Within r²SCAN+D3(BJ), La2CCl2 (P-3m1) is found to have a CBM effective mass of 0.60 m₀.